| Formula | Symmetry | System | Theory | Remark | Result |
|---|---|---|---|---|---|
| Zn2PBr | - | sheet | PBEsol | doubtful | conduction band minimum below the vacuum level 3.7 eV |
| Ta6GeSi | Pm-3 | - | PBEsol | - | lowest zone-centre optic mode frequency (negative when imaginary) 30.10 cm⁻¹ |